| formula | symmetry | method | B<sub>0</sub> [GPa] |
|---|---|---|---|
| Ta<sub>5</sub>GaP<sub>2</sub> | I4/mcm | r2SCAN | 217 |